Simulation summary

a-HfO2 slab with 6.7 surface OH per nm², reaction Hf(NMe2)4 → HfC8H24N4(H)* (in which the surface's O-H bond parts, with what it took from the surface in brackets; Hf(NMe2)4 = tetrakis(dimethylamido)hafnium) at a full inhibitor layer of ethanethiol (bound by EtSH + OH* → C2H5S* + H2O; 3.3 per nm²), surface cell area 1.19 nm² | r2SCAN+rVV10 (remark: an unconfirmed saddle; one patch of a glass that a learned potential made) | reacting N-H distance at the transition state 1.60 Å | reacting O-H distance at the transition state 1.08 Å